{"formula": "Al9 La1 Y2", "sg": "C2/m", "case": "neutral Y on the Al site (Y(Al)) (site 1 of 3), 36-atom cell, from the pure elements", "xc": "PET-OMat-S (machine-learned potential)", "E_form [eV]": 1.50}